Computed values

When the (100) surface of ThTa2O7 (space group Cmcm) is calculated with r2SCAN, the surface energy is 0.7 J/m2.

We ran r2SCAN on the (001) surface of La2Ru (space group Pnma) and found that its surface energy is 0.7 J/m2.

We ran r2SCAN on thortveitite-type yttrium pyrosilicate(110) and found that its surface energy is 1.1 J/m2.

When AlGa2Ti2(210) (space group P4/m, tetragonal) is calculated with r2SCAN, the surface energy is 1.7 J/m2.

We ran r2SCAN+rVV10 on GdSbBr6(11-2) (space group C2, monoclinic) and found that its surface energy is 0.2 J/m2.

When In3Ir2Ti3(20-21) (space group P-62m, hexagonal) is calculated with r2SCAN, the surface energy is 1.7 J/m2.

When SnBeAsP(010) (space group Cc, monoclinic) is calculated with r2SCAN, the surface energy is 0.9 J/m2.

We ran r2SCAN+rVV10 on MnPaSi2(101) (space group Pnma, orthorhombic) and found that its surface energy is 2.1 J/m2.

We ran r2SCAN on Mg2SrSb2(0001) (space group P-3m1, trigonal) and found that its surface energy is 0.6 J/m2.

We ran r2SCAN on the (0001) surface of Y6UO12 (space group R-3) and found that its surface energy is 0.9 J/m2.

We ran r2SCAN+rVV10 on SnAg3Te4(211) (space group I-42m, tetragonal) and found that its surface energy is 0.4 J/m2.

When the (0001) surface of NdGa3 (space group P63/mmc) is calculated with r2SCAN, the surface energy is 1.1 J/m2.

We ran r2SCAN+rVV10 on Ga2PdY(112) (space group Cmcm, orthorhombic) and found that its surface energy is 1.5 J/m2.

When SnCu2Lu2(210) (space group P4/mbm, tetragonal) is calculated with r2SCAN, the surface energy is 1.4 J/m2.

When BiRbS2(10-14) (space group R-3m, rhombohedral) is calculated with r2SCAN+rVV10, the surface energy is 0.3 J/m2.

We ran r2SCAN+rVV10 on HgAg2GeTeS3(001) (space group Cm, monoclinic) and found that its surface energy is 0.4 J/m2.

When Zn12Mg3SrTe16(100) (space group I-4m2, tetragonal) is calculated with r2SCAN, the surface energy is 0.3 J/m2.

When ordered Ta0.5Nb0.5Al3(112) (space group P4/mmm, tetragonal) is calculated with r2SCAN, the surface energy is 1.8 J/m2.

When the (210) surface of Mn3CoSi (space group P213) is calculated with r2SCAN, the surface energy is 2.1 J/m2.

When the (111) surface of CdV2O4 (space group Fd-3m) is calculated with r2SCAN, the surface energy is 1.4 J/m2.

We ran r2SCAN on CuZr4P(211) (space group P4/mcc, tetragonal) and found that its surface energy is 1.8 J/m2.

We ran PBEsol on the (211) surface of Ti3Ge2 (space group P4/mbm) and found that its surface energy is 1.9 J/m2.

We ran r2SCAN+rVV10 on La10Sb3Te3(10-12) (space group P-62m, hexagonal) and found that its surface energy is 0.9 J/m2.

When the (111) surface of TiMnFe4 (space group F-43m) is calculated with r2SCAN, the surface energy is 2.3 J/m2.